| Compound | Space group | Case | Functional | Remark | Surface energy [J/m2] |
|---|---|---|---|---|---|
| hexagonal As2 Ge1 Hf6 | P-62m | (10-10) facet, 18.7 Å thick film | r2SCAN meta-GGA | - | 1.7 |
| orthorhombic C1 Si2 Sn1 | Fmm2 | (100) facet, 12.8 Å thick film | r2SCAN+SOC | doubtful: it includes the strain energy of another functional's geometry | 1.0 |